Calculated properties

compound; symmetry; system; theory; remark; result
La2SiP2O2; Ibam; -; r2SCAN meta-GGA; -; bulk modulus 61 GPa
Li12B2P6O16; P21; -; HSE06 hybrid DFT; -; computed band gap 1.94 eV
AlInLi2; R-3m; -; r²SCAN, from the optical spectrum; -; plasma energy of the free electrons 3.23 eV
Ti8C7; Fm-3m; -; r2SCAN meta-GGA; -; energy of formation -0.96 eV/atom
Ti3Ca2O8; C2/m; -; Boltzmann equation in r²SCAN; -; "share of the lattice thermal conductivity that is tunnelling between modes at 300 K by the Boltzmann equation in r2SCAN 25.05 %; ratio of the best direction's lattice thermal conductivity to the worst's at 300 K by the Boltzmann equation in r2SCAN 1.31; lattice thermal conductivity in its worst direction at 300 K by the Boltzmann equation in r2SCAN 2.79 W/(m K); mean width of the phonons, as a share of their frequency, at 300 K by the Boltzmann equation in r2SCAN 7.22 %; mean lattice thermal conductivity in r2SCAN at 300 K 3.2 W/(m K)"
NiCoMgLiGe2; P4mm; -; r2SCAN meta-GGA; -; "density 5.41 g/cm³; energy above competing phases 28 meV/atom; cohesive energy 3.67 eV/atom; states at Fermi level 0.48 per eV per atom"
La2RuIrB2; P21; -; DFT (PBEsol); -; "density 8.83 g/cm³; energy above competing phases 85 meV/atom; states at Fermi level 0.50 per eV per atom"
MoTc2C2; P63/mmc; -; r2SCAN meta-GGA; -; "density 9.51 g/cm³; energy above competing phases 286 meV/atom; cohesive energy 6.50 eV/atom; states at Fermi level 0.69 per eV per atom"
WAl2; P6422; -; r2SCAN meta-GGA; -; "ratio of the second-greatest to the greatest of the three principal plasma energies 1; share of sunlight that a flat surface absorbs 49 %; transmittance of daylight through a film 200 nm thick 0.00 %; plasmonic quality −ε1/ε2 at 555 nm 0.08; reflectance at 555 nm 45 %; contrast of the reflectance between polarisations at 555 nm 4 points"
K3BSe3; P63/m; -; r2SCAN meta-GGA; -; "density 2.59 g/cm³; energy above competing phases 45 meV/atom; cohesive energy 3.37 eV/atom"
SrK3Te; P4/nmm; -; r2SCAN meta-GGA; -; "largest atomic moment 0.03 μB; magnetisation 0.02 T; size of the spin polarisation at Fermi level 15 %"
Ni3CoGdCa; R3m; (10-11) slab; r2SCAN meta-GGA; -; surface energy 1.28 J/m2
CuPtCl4; Pbam; -; r²SCAN+rVV10; -; "largest atomic moment 0.56 μB; magnetisation 0.00 T; lead of parallel spins over the best other order -6 meV per magnetic atom"
Ni8MgCa3O16; Pm; (30-2) slab; r2SCAN meta-GGA; -; surface energy 1.44 J/m2
TiHf2O6; Pca21; -; r²SCANh; without LO-TO splitting; top optical phonon 857 cm-1
TaSnInO6; P42nm; -; r2SCAN meta-GGA; -; energy of formation -2.34 eV/atom